Within r2SCAN, Ba3Ca2Ge3 (I-42m, No. 121) is found to have a spin polarisation of the current, negative for the minority spin of 0.0 %, a lowest plasma frequency of any direction of 0.42 eV, a highest plasma frequency of any direction of 2.22 eV, a resistivity times mean free path of 55.7 10⁻¹⁶ Ω m², a resistivity times mean free path, along the best axis of 38.0 10⁻¹⁶ Ω m² and a resistivity times mean free path, along the worst axis of 831.8 10⁻¹⁶ Ω m².
Within r2SCAN+rVV10, TaSe2S (P2_1/m, No. 11) is found to have a spin polarisation of the current, negative for the minority spin of 0.0 %, a root-mean-square Fermi velocity of 8.86 10⁵ m/s, a lowest plasma frequency of any direction of 1.60 eV, a resistivity times mean free path of 19.4 10⁻¹⁶ Ω m², a resistivity times mean free path, along the best axis of 10.3 10⁻¹⁶ Ω m² and a resistivity times mean free path, along the worst axis of 91.3 10⁻¹⁶ Ω m².
PtTe (R-3m, No. 166) was studied in r2SCAN, where its spin polarisation of the current, negative for the minority spin equals 0.0 %, its lowest plasma frequency of any direction equals 3.28 eV, its highest plasma frequency of any direction equals 5.43 eV, its resistivity times mean free path equals 14.3 10⁻¹⁶ Ω m², its resistivity times mean free path, along the best axis equals 11.4 10⁻¹⁶ Ω m² and its resistivity times mean free path, along the worst axis equals 28.6 10⁻¹⁶ Ω m².
Rh3Bi2S2 (C2/m) was studied in r2SCAN, where its spin polarisation of the current, negative for the minority spin equals 0.0 %, its lowest plasma frequency of any direction equals 1.83 eV, its highest plasma frequency of any direction equals 2.96 eV, its resistivity times mean free path equals 34.4 10⁻¹⁶ Ω m², its resistivity times mean free path, along the best axis equals 24.6 10⁻¹⁶ Ω m² and its resistivity times mean free path, along the worst axis equals 61.3 10⁻¹⁶ Ω m².
ScNbNi2P2 (P2_1/m, No. 11) was studied in r2SCAN, where its spin polarisation of the current, negative for the minority spin equals 0.0 %, its lowest plasma frequency of any direction equals 1.46 eV, its highest plasma frequency of any direction equals 1.89 eV, its resistivity times mean free path equals 45.4 10⁻¹⁶ Ω m², its resistivity times mean free path, along the best axis equals 38.2 10⁻¹⁶ Ω m² and its resistivity times mean free path, along the worst axis equals 60.1 10⁻¹⁶ Ω m².
Within PBE, ScTiIr (Pnma) is found to have a spin polarisation of the current, negative for the minority spin of 0.0 %.
Within r2SCAN, YCuGe (P6_3/mmc, No. 194) is found to have a spin polarisation of the current, negative for the minority spin of 0.0 %, a lowest plasma frequency of any direction of 1.75 eV, a highest plasma frequency of any direction of 3.00 eV, a resistivity times mean free path of 34.7 10⁻¹⁶ Ω m², a resistivity times mean free path, along the best axis of 28.1 10⁻¹⁶ Ω m² and a resistivity times mean free path, along the worst axis of 64.8 10⁻¹⁶ Ω m².
V3S (I-42m) was studied in r2SCAN+rVV10, where its spin polarisation of the current, negative for the minority spin equals 0.0 %, its root-mean-square Fermi velocity equals 1.53 10⁵ m/s, its lowest plasma frequency of any direction equals 1.70 eV, its resistivity times mean free path equals 21.4 10⁻¹⁶ Ω m², its resistivity times mean free path, along the best axis equals 15.4 10⁻¹⁶ Ω m² and its resistivity times mean free path, along the worst axis equals 26.5 10⁻¹⁶ Ω m².